Relaxed structures from a DFT study of Hf(HF)NF3 adsorbed on Hf/N-terminated HfN(100)

They can include metastable forms and reference structures, such as a clean host or a free molecule. Learned potentials proposed many of the starting structures, and made any amorphous part.

A slab (F4HHf41N41), relaxed in rev-vdW-DF2 with the first 40 atoms held:
87
Lattice="10.1277 0 0 0 10.1277 0 0 0 25" pbc="T T F"
N 0.01 0 6
Hf 5.074 0 6
N 3.048 1.013 6
Hf 8.112 1.013 6
Hf 1.023 2.026 6
N 6.087 2.026 6
Hf 4.061 3.038 6
N 9.125 3.038 6
N 2.035 4.051 6
Hf 7.099 4.051 6
Hf 0.01 5.064 6
N 5.074 5.064 6
Hf 3.048 6.077 6
N 8.112 6.077 6
N 1.023 7.089 6
Hf 6.087 7.089 6
N 4.061 8.102 6
Hf 9.125 8.102 6
Hf 2.035 9.115 6
N 7.099 9.115 6
Hf 0.01 0 8.265
N 5.074 0 8.265
Hf 3.048 1.013 8.265
N 8.112 1.013 8.265
N 1.023 2.026 8.265
Hf 6.087 2.026 8.265
N 4.061 3.038 8.265
Hf 9.125 3.038 8.265
Hf 2.035 4.051 8.265
N 7.099 4.051 8.265
N 0.01 5.064 8.265
Hf 5.074 5.064 8.265
N 3.048 6.077 8.265
Hf 8.112 6.077 8.265
Hf 1.023 7.089 8.265
N 6.087 7.089 8.265
Hf 4.061 8.102 8.265
N 9.125 8.102 8.265
N 2.035 9.115 8.265
Hf 7.099 9.115 8.265
Hf 5.108 0.021 10.521
Hf 0.994 2.018 10.522
Hf 4.081 3.024 10.509
Hf 7.099 4.012 10.522
Hf 10.122 5.051 10.527
Hf 3.047 6.076 10.507
N 1.016 7.088 10.545
Hf 6.099 7.103 10.526
Hf 9.117 8.131 10.522
Hf 2.025 9.126 10.522
N 0.001 0.005 10.573
N 3.049 1.014 10.555
Hf 8.1 1.02 10.586
N 6.09 2.024 10.594
N 9.12 3.037 10.57
N 2.041 4.045 10.556
N 5.077 5.064 10.557
N 8.11 6.073 10.558
N 4.061 8.111 10.557
N 7.101 9.119 10.57
Hf 3.032 1.005 12.69
Hf 2.042 4.058 12.692
Hf 5.066 5.102 12.697
Hf 8.114 6.081 12.693
Hf 1.024 7.07 12.693
Hf 4.04 8.1 12.695
N 1.034 2.031 12.798
N 4.024 3.063 12.8
Hf 9.168 3.108 12.806
N 7.094 4.077 12.77
N 0.012 5.078 12.849
N 3.044 6.074 12.845
N 6.078 7.08 12.846
N 9.135 8.093 12.798
Hf 7.07 9.038 12.806
N 2.058 9.099 12.837
Hf 0.096 10.08 12.803
N 5.051 10.115 12.771
N 8.122 1.006 12.95
Hf 5.975 2.083 13.04
N 6.264 1.935 14.994
F 9.151 2.808 14.969
F 7.301 9.23 14.968
F 0.063 10.102 14.979
Hf 7.943 1.096 15.088
H 9.794 0.175 16.32
F 9.104 0.518 16.975

A slab (F4HHf41N41), relaxed in rev-vdW-DF2 with the first 40 atoms held:
87
Lattice="10.1277 0 0 0 10.1277 0 0 0 25" pbc="T T F"
N 0.01 0 6
Hf 5.074 0 6
N 3.048 1.013 6
Hf 8.112 1.013 6
Hf 1.023 2.026 6
N 6.087 2.026 6
Hf 4.061 3.038 6
N 9.125 3.038 6
N 2.035 4.051 6
Hf 7.099 4.051 6
Hf 0.01 5.064 6
N 5.074 5.064 6
Hf 3.048 6.077 6
N 8.112 6.077 6
N 1.023 7.089 6
Hf 6.087 7.089 6
N 4.061 8.102 6
Hf 9.125 8.102 6
Hf 2.035 9.115 6
N 7.099 9.115 6
Hf 0.01 0 8.265
N 5.074 0 8.265
Hf 3.048 1.013 8.265
N 8.112 1.013 8.265
N 1.023 2.026 8.265
Hf 6.087 2.026 8.265
N 4.061 3.038 8.265
Hf 9.125 3.038 8.265
Hf 2.035 4.051 8.265
N 7.099 4.051 8.265
N 0.01 5.064 8.265
Hf 5.074 5.064 8.265
N 3.048 6.077 8.265
Hf 8.112 6.077 8.265
Hf 1.023 7.089 8.265
N 6.087 7.089 8.265
Hf 4.061 8.102 8.265
N 9.125 8.102 8.265
N 2.035 9.115 8.265
Hf 7.099 9.115 8.265
Hf 8.12 0.982 10.521
Hf 1.011 2.011 10.527
N 6.093 2.026 10.546
Hf 4.063 3.039 10.507
Hf 7.115 4.064 10.528
Hf 0.011 5.103 10.522
Hf 3.026 6.092 10.509
Hf 6.115 7.098 10.521
Hf 2.001 9.093 10.521
Hf 5.084 10.116 10.52
N 3.049 1.003 10.557
N 9.127 3.041 10.557
N 2.033 4.051 10.556
N 5.067 5.071 10.557
N 8.117 6.078 10.566
N 1.019 7.091 10.593
N 4.06 8.101 10.556
Hf 9.138 8.095 10.587
N 7.108 9.11 10.581
N 0.009 10.125 10.563
Hf 3.07 1.015 12.695
Hf 6.085 2.046 12.694
Hf 9.124 3.034 12.691
Hf 2.043 4.014 12.697
Hf 5.067 5.055 12.691
Hf 4.074 8.107 12.69
N 5.056 0.012 12.839
Hf 0.043 0.079 12.795
N 8.104 1.02 12.795
N 1.033 2.038 12.846
N 4.064 3.041 12.846
N 0.015 5.039 12.775
Hf 8.069 6.001 12.793
N 3.08 6.054 12.8
N 6.074 7.081 12.796
N 2.059 9.127 12.773
Hf 7.017 9.16 12.831
N 7.096 4.035 12.852
N 9.12 8.108 12.939
Hf 1.12 7.036 13.059
F 7.214 9.044 14.922
F 8.056 6.261 15.001
N 0.814 7.2 14.998
F 9.963 10.041 14.993
Hf 9.271 8.086 15.085
H 7.979 6.633 16.627
F 8.369 7.36 17.133

A slab (F4HHf41N41), relaxed in rev-vdW-DF2 with the first 40 atoms held:
87
Lattice="10.1277 0 0 0 10.1277 0 0 0 25" pbc="T T F"
N 0.01 0 6
Hf 5.074 0 6
N 3.048 1.013 6
Hf 8.112 1.013 6
Hf 1.023 2.026 6
N 6.087 2.026 6
Hf 4.061 3.038 6
N 9.125 3.038 6
N 2.035 4.051 6
Hf 7.099 4.051 6
Hf 0.01 5.064 6
N 5.074 5.064 6
Hf 3.048 6.077 6
N 8.112 6.077 6
N 1.023 7.089 6
Hf 6.087 7.089 6
N 4.061 8.102 6
Hf 9.125 8.102 6
Hf 2.035 9.115 6
N 7.099 9.115 6
Hf 0.01 0 8.265
N 5.074 0 8.265
Hf 3.048 1.013 8.265
N 8.112 1.013 8.265
N 1.023 2.026 8.265
Hf 6.087 2.026 8.265
N 4.061 3.038 8.265
Hf 9.125 3.038 8.265
Hf 2.035 4.051 8.265
N 7.099 4.051 8.265
N 0.01 5.064 8.265
Hf 5.074 5.064 8.265
N 3.048 6.077 8.265
Hf 8.112 6.077 8.265
Hf 1.023 7.089 8.265
N 6.087 7.089 8.265
Hf 4.061 8.102 8.265
N 9.125 8.102 8.265
N 2.035 9.115 8.265
Hf 7.099 9.115 8.265
Hf 8.097 0.999 10.527
Hf 1.021 2.025 10.507
N 9.118 3.037 10.546
Hf 4.072 3.051 10.528
Hf 7.092 4.081 10.521
Hf -0.001 5.075 10.52
Hf 3.082 6.098 10.521
Hf 9.096 8.093 10.521
Hf 2.058 9.098 10.51
Hf 5.072 10.087 10.522
N 3.051 1.012 10.557
N 6.085 2.022 10.557
N 2.035 4.059 10.556
N 5.075 5.068 10.567
N 8.103 6.081 10.58
N 1.024 7.09 10.556
Hf 6.074 7.097 10.587
N 4.065 8.099 10.594
N 7.095 9.114 10.563
N 0.016 10.12 10.558
Hf 0.016 0.008 12.692
Hf 3.041 1.048 12.697
Hf 6.088 2.028 12.691
Hf 9.126 3.017 12.693
Hf 2.014 4.048 12.694
Hf 1.009 7.083 12.69
N 5.068 0.024 12.771
N 8.116 1.029 12.849
N 1.019 2.022 12.846
N 4.052 3.026 12.848
N 7.106 4.042 12.795
Hf 5.04 4.983 12.793
N 0.027 5.05 12.84
Hf 8.194 6.031 12.83
N 3.025 6.064 12.776
N 9.137 8.108 12.796
N 2.003 9.136 12.8
Hf 7.143 9.188 12.794
N 6.094 7.086 12.939
Hf 3.962 8.15 13.06
F 7.987 6.126 14.922
F 5.259 5.127 14.998
N 4.275 8 14.999
F 7.134 8.923 14.993
Hf 5.988 7.196 15.084
H 5.605 5.288 16.622
F 5.952 6.033 17.132

A slab (F4HHf41N41), relaxed in rev-vdW-DF2 with the first 40 atoms held:
87
Lattice="10.1277 0 0 0 10.1277 0 0 0 25" pbc="T T F"
N 0.01 0 6
Hf 5.074 0 6
N 3.048 1.013 6
Hf 8.112 1.013 6
Hf 1.023 2.026 6
N 6.087 2.026 6
Hf 4.061 3.038 6
N 9.125 3.038 6
N 2.035 4.051 6
Hf 7.099 4.051 6
Hf 0.01 5.064 6
N 5.074 5.064 6
Hf 3.048 6.077 6
N 8.112 6.077 6
N 1.023 7.089 6
Hf 6.087 7.089 6
N 4.061 8.102 6
Hf 9.125 8.102 6
Hf 2.035 9.115 6
N 7.099 9.115 6
Hf 0.01 0 8.265
N 5.074 0 8.265
Hf 3.048 1.013 8.265
N 8.112 1.013 8.265
N 1.023 2.026 8.265
Hf 6.087 2.026 8.265
N 4.061 3.038 8.265
Hf 9.125 3.038 8.265
Hf 2.035 4.051 8.265
N 7.099 4.051 8.265
N 0.01 5.064 8.265
Hf 5.074 5.064 8.265
N 3.048 6.077 8.265
Hf 8.112 6.077 8.265
Hf 1.023 7.089 8.265
N 6.087 7.089 8.265
Hf 4.061 8.102 8.265
N 9.125 8.102 8.265
N 2.035 9.115 8.265
Hf 7.099 9.115 8.265
Hf 8.122 0.999 10.53
Hf 1.026 2.002 10.522
N 6.089 2.02 10.547
Hf 4.057 3.031 10.527
Hf 7.099 4.049 10.512
Hf 0.023 5.088 10.508
Hf 3.026 6.11 10.519
Hf 6.074 7.101 10.523
Hf 9.161 8.101 10.522
Hf 5.052 10.121 10.528
N 3.044 1.003 10.551
N 9.132 3.044 10.558
N 2.034 4.054 10.555
N 5.065 5.068 10.559
N 8.11 6.082 10.559
N 1.024 7.092 10.583
N 4.057 8.104 10.572
Hf 2.03 9.098 10.575
N 7.106 9.111 10.561
N 0.013 10.122 10.576
Hf 3.08 1.072 12.731
Hf 6.097 2.028 12.699
Hf 9.113 3.043 12.695
Hf 2.045 4.041 12.69
Hf 5.077 5.046 12.699
Hf 8.082 6.07 12.7
Hf 7.096 9.121 12.7
N 5.08 0.011 12.825
Hf 10.106 0.026 12.793
N 1.015 2.042 12.799
N 4.067 3.055 12.846
N 7.103 4.048 12.848
N 10.115 5.03 12.786
N 3.06 6.055 12.768
N 6.092 7.084 12.835
Hf 4.112 8.087 12.805
N 9.098 8.103 12.777
N 8.108 1.011 12.854
N 2.054 9.13 12.955
Hf 0.969 7.005 13.052
F 0.462 0.177 15.015
N 1.056 7.185 15.007
F 3.95 8.231 14.97
H 1.626 1.204 15.117
F 2.609 1.324 15.101
Hf 1.987 8.786 15.342
F 2.068 9.155 17.243
